Simulation summary

formula  space group  case  functional  remark  result
HfO2 + 6.25 at.% Bi (cation basis), orthorhombic Pbca, antipolar, with 1.56% of O sites empty to balance the dopant charge  -  stress-free, one quasi-random Hf30Bi2O63 cell  DFT (r2SCAN)  not checked against measurements  shortest edge of the pseudocubic cell 5.022 Å; middle edge of the pseudocubic cell 5.099 Å; longest edge of the pseudocubic cell 5.259 Å
amorphous Ga2O3  -  O atom (neighbours Ga at 1.87 Å (which has 4 O), Ga at 1.90 Å (4 O), Ga at 2.13 Å (4 O); 2.45 Å from the defect) at an O vacancy (charge +1; the missing O was bonded to 3 Ga; nearest metals Ga at 1.8 Å, Ga at 1.9 Å, Ga at 2.6 Å, Ga at 3.1 Å and Ga at 3.5 Å)  DFT (r2SCAN)  a learned potential made the glass; this form is never the stable one in HSE06  net s spin on the atom (in its PAW sphere) 0.012 electrons; net p spin on the atom (in its PAW sphere) 0.048 electrons
amorphous phase of In-Ga-Zn-O with 1:2:1 cation stoichiometry  -  metal with a share of the trapped electrons at an O vacancy holding one H (charge -1; with two electrons trapped on metals)  HSE06 ΔSCF on r2SCAN geometries  not checked against measurements; a learned potential made the glass; some sites may ionize in a larger cell; some sites aren't minima in HSE06; some sites include a lasting rearrangement of the glass; most sites are probably less stable than at charge +1  scatter (1σ) of the core-level Ga 2p binding-energy shift (over 8 sites where that is Ga) 0.27 eV; scatter (1σ) of the core-level In 3d binding-energy shift (over 11 sites where that is In) 0.19 eV
La3Pd5Si  Imma  r2SCAN structure, axes a < c < b  HSE06 + Boltzmann transport with a constant mean free path  not checked against measurements  transverse orbital magnetoresistance Δρ/ρ (averaged over three axes, with field times mean free path at 100 T nm) 3.0 %; transverse orbital magnetoresistance Δρ/ρ (averaged over three axes, with field times mean free path at 1000 T nm) 74 %; longitudinal orbital magnetoresistance Δρ/ρ (averaged over three axes, with field times mean free path at 100 T nm) 1.6 %; longitudinal orbital magnetoresistance Δρ/ρ (averaged over three axes, with field times mean free path at 1000 T nm) 31 %